Calculated properties

formula & case & method & remark & result \\
\hline
amorphous In-Ga oxide (In:Ga = 1:1) & O atom (bonded to 2 In and 2 Ga; 3.32 Å from the defect) at an O vacancy holding one H (charge +1; as H on metal; the missing O was bonded to 1 In and 2 Ga; nearest metals Ga at 1.6 Å, In at 2.1 Å, Ga at 2.1 Å, In at 3.5 Å and Ga at 3.7 Å) & HSE06 on r2SCAN geometries & such values missed their lab check; a learned potential made the glass; the sign means little, as η is near 1 & ¹⁷O quadrupole coupling C_Q (eQV_zz/h) 2.54 MHz \\
a-InGaZnO (In:Ga:Zn = 1:2:1) & O atom (bonded to 2 In and 1 Ga; 2.57 Å from the defect) at an O vacancy holding one H (charge -1; as H on metal; the missing O was bonded to 2 In and 1 Ga; nearest metals Zn at 1.6 Å, Ga at 1.7 Å, In at 2.3 Å, In at 2.5 Å and In at 3.7 Å) & HSE06 on r2SCAN geometries & such values missed their lab check; a learned potential made the glass; metals trap two of the electrons, and in HSE06 such forms are almost never as stable as charge +1 & ¹⁷O quadrupole coupling C_Q (eQV_zz/h) -3.83 MHz \\
amorphous InGaZnO4 (cooled at 270 K/ps) & O atom (bonded to 1 Ga and 3 Zn; 3.63 Å from the defect) at an O vacancy with one H 4.0 Å away (charge -1; as H on metal; the missing O was bonded to 2 In and 1 Ga; the metals nearest to the vacant site are Zn at 1.7 Å, In at 2.0 Å, In at 2.5 Å, Zn at 3.0 Å and Ga at 3.5 Å) & LAK on r2SCAN geometries & such values missed their lab check; a learned potential made the glass; it may ionize in a larger cell; metals trap two of the electrons, and in HSE06 such forms are almost never as stable as charge +1 & ¹⁷O quadrupole coupling C_Q (eQV_zz/h) -2.78 MHz \\
amorphous indium gallium oxide with an atomic In:Ga ratio of 1:5 & O atom (neighbours Ga at 1.83 Å (which has 4 O), Ga at 1.97 Å (5 O), In at 2.07 Å (4 O); 2.43 Å from the defect) at an O vacancy holding one H (charge +1; as H on metal; the missing O was bonded to 1 In and 2 Ga; nearest metals Ga at 1.7 Å, In at 2.2 Å, Ga at 2.8 Å, Ga at 3.0 Å and Ga at 3.3 Å) & r2SCAN & such values missed their lab check; a learned potential made the glass; includes a lasting rearrangement of the glass & ¹⁷O quadrupole coupling C_Q (eQV_zz/h) 5.67 MHz; electric field gradient asymmetry parameter 0.58 \\
amorphous gallium zinc oxide with an atomic Ga:Zn ratio of 1:2 & O atom (bonded to 2 Ga and 1 Zn; 3.58 Å from the defect) at interstitial H (charge -1; as a hydroxyl; nearest metals Zn at 2.4 Å, Zn at 2.5 Å, Zn at 2.6 Å, Zn at 2.6 Å and Ga at 3.2 Å) & r2SCAN & such values missed their lab check; a learned potential made the glass; metals trap two of the electrons, and in HSE06 such forms are almost never as stable as charge +1; includes a lasting rearrangement of the glass & ¹⁷O quadrupole coupling C_Q (eQV_zz/h) 4.56 MHz; electric field gradient asymmetry parameter 0.70 \\
amorphous gallium zinc oxide with an atomic Ga:Zn ratio of 5:1 & O atom (bonded to 3 Ga; 2.08 Å from the defect) at an O vacancy (charge 0; the missing O was bonded to 3 Ga; nearest metals Ga at 1.6 Å, Ga at 1.7 Å, Ga at 2.1 Å, Zn at 2.8 Å and Ga at 3.0 Å) & HSE06 on r2SCAN geometries & such values missed their lab check; a learned potential made the glass & ¹⁷O quadrupole coupling C_Q (eQV_zz/h) 5.24 MHz \\
a-InGaZnO (In:Ga:Zn = 1:3:6) & O atom (bonded to 1 Ga and 2 Zn at 1.85 to 1.96 Å), defect-free quenched configuration #7 & HSE06 on r2SCAN geometries & such values missed their lab check; a learned potential made the glass & ¹⁷O quadrupole coupling C_Q (eQV_zz/h) 5.60 MHz \\
amorphous Ga-Zn oxide (Ga:Zn = 1:1) & O atom (bonded to 2 Ga and 1 Zn; 2.79 Å from the defect) at an O vacancy holding one H (charge +1; as H on metal; the missing O was bonded to 2 Ga and 1 Zn; nearest metals Ga at 1.8 Å, Ga at 2.7 Å, Zn at 3.0 Å, Zn at 3.5 Å and Ga at 3.6 Å) & r2SCAN & such values missed their lab check; a learned potential made the glass & ¹⁷O quadrupole coupling C_Q (eQV_zz/h) 5.11 MHz; electric field gradient asymmetry parameter 0.45 \\